First-principles data

formula; symmetry; theory; calculated density [g/cm3]; E_compound − E_competing phases [meV/atom]; energy of cohesion [eV atom⁻¹]
LiZn₄AlSe₆; P3, #143; r2SCAN+rVV10; 4.71; 13; 3.31